## tetragonal CaSrNa2Sb2 (space group No. 115), 1 + 1 superlattice
PBEsol results
volume: 34.3 Å³/atom